Computed values

Fe2SiP [Pmc21] ((001)-layered antiferromagnetic order) was studied in r2SCAN, where its DOS within ~0.2 eV of EF equals 0.554 states/eV per atom and its largest local spin magnetic moment μ_spin equals 1.265 μB. Within PBE, TiNbCu2 [Pmm2] is found to have a DOS within ~0.2 eV of EF of 0.737 states/eV per atom and an average Fermi velocity of 3.759 10⁵ m/s. MnFe2CoGe2 [P3m1] was studied in PBEsol, where its DOS within ~0.2 eV of EF equals 0.630 states/eV per atom, its near-EF spin polarization equals 72.24 % and its largest local spin magnetic moment μ_spin equals 2.680 μB. CuMn2O3 [I4/mmm] was studied in PBE, where its DOS within ~0.2 eV of EF equals 0.438 states/eV per atom, its near-EF spin polarization equals 60.45 % and its largest local spin magnetic moment μ_spin equals 4.167 μB.